Calculated properties

compound & symmetry & case & method & remark & result \\
\hline
rhombohedral Al₂As₃Ga₂Sb & R3m & - & GFN1-xTB (tight binding) & - & V/N 24.0 Å^3/atom \\
K3TaNb2O9 & Amm2 & - & r2SCAN & - & V/N 12.9 Å^3/atom \\
rhombohedral BGaP₂ & R3m & +0.5% [0001] uniaxial strain & MACE-MPA-0 (machine-learned potential) & without LO-TO splitting & highest-frequency Γ mode without LO–TO splitting 545 cm-1 \\
SnMoS4 & P-6m2 & -2% biaxial strain in the (0001) plane & LDA & without LO-TO splitting & highest-frequency Γ mode without LO–TO splitting 447 cm-1 \\
orthorhombic Ba₂Bi₂Pb & Cmc2₁ & - & LDA & - & V/N 38.3 Å^3/atom \\
tetragonal Co₉FeMn₂ & P4/mmm & - & SevenNet-0 (machine-learned potential) & - & formation enthalpy 0.00 eV atom⁻¹ \\
O₄PbSn₃ & - & freestanding sheet, uniaxial strain of -1.6% in the sheet plane, transverse to the shortest primitive vector & optB86b-vdW & doubtful & EA 2.87 eV \\
HfZrMoN3 & Imm2 & - & PBE & - & formation enthalpy -1.15 eV atom⁻¹ \\